When Li₂PbGeSe₂S₂ (Fmm2, No. 42) is calculated with rSCAN (remark: doubtful: it includes the strain energy of another functional's geometry), the energy of mixing from Li2PbGeSe4 and Li2PbGeS4 in the I-42m structure is 5.445 meV/atom.